Computed values

We ran ωB97M-V without VV10//ωB97X-D3(BJ) on gaseous CoCp(CO)(SMe2) (name: carbonyl(cyclopentadienyl)(dimethyl sulfide)cobalt) (remark: not checked against measurements; a ground state's spin is unsure) and found that its orientationally averaged static electronic polarizability is 21.2 Å³.
When gaseous TeH(NEt2) (name: (diethylamido)hydridotellurium) is calculated with ωB97M-V without VV10//ωB97X-D3(BJ) (remark: not checked against measurements), the orientationally averaged static electronic polarizability is 14.9 Å³.